Computed values

| Crystal | Theory | Calculated energy gap [eV] |
|---|---|---|
| δ-lanthanum metaborate | HSE06 | 6.93 |
| full-Heusler Ru2TaGa | r²SCAN | 0.00 |